1. interstitial Zn near the interface of amorphous SiO2 on amorphous InGaZnO4 (model 2), 0.7 Å into the amorphous SiO2 from interface 1, bonded to 4 O at charge +2, bonded to 4 O at charge 0: r2SCAN meta-GGA (remark: one site in one model; includes a wider rearrangement of the stack; not converged with the cell's size; the same calculation in HSE06 missed its lab check) Et − Ev (+2/0), a-InGaZnO4 1.44 eV